As measured, unstrained GeO2 (rutile, P42/mnm) has a band gap of 4.68 eV. Calculations on alpha-PbO2-type germania (applied [010]–[100] shear of +4.5%) with TPSSh yield a calculated E_gap of 3.29 eV.